Within r2SCAN, monoclinic ordered Ti$_{0.5}$Zr$_{0.5}$N [C2/m, no. 12] is found to have a shortest Zr–neighbor distance in the first coordination shell of 2.220 angstrom and a maximum distance from Zr to its first-shell neighbors of 2.292 angstrom. monoclinic HfZr$_{2}$S$_{3}$Se$_{3}$ [Cm, no. 8] was studied in r²SCAN+D3(BJ), where its shortest Zr–neighbor distance in the first coordination shell equals 2.559 angstrom and its maximum distance from Zr to its first-shell neighbors equals 2.692 angstrom.